With r2SCAN+rVV10, we obtain for Hg2Li4P2Se in P-3m1 a magnetic moment of 0.00 μB/atom.

Calculations on BiRb2Te3Tl in P2_13 (temperature: 300) with Boltzmann equation in PET-MAD, on a structure that the potential relaxed and DFT didn't yield a share of the lattice thermal conductivity that is tunnelling between modes at 300 K by the Boltzmann equation in a learned potential of 31.37 %, a share of the heat-carrying phonons' scattering that is by four-phonon collisions at 300 K by the Boltzmann equation in a learned potential of 10.3 %, a free path beyond which half of the heat is carried at 300 K by the Boltzmann equation in a learned potential of 9.1 nm, a lattice thermal conductivity along a at 300 K by the Boltzmann equation in a learned potential of 0.31 W/(m K), a lattice thermal conductivity along b at 300 K by the Boltzmann equation in a learned potential of 0.31 W/(m K) and a lattice thermal conductivity along c at 300 K by the Boltzmann equation in a learned potential of 0.31 W/(m K).

With DFT-r2SCAN, we obtain for Cd2Re2O7 in Fd-3m a magnetic moment of 0.00 μB/atom.

With DFT-r2SCAN, we obtain for Bi2F9O6Y5 in Cmc2_1 a formation energy of -3.65 eV/atom.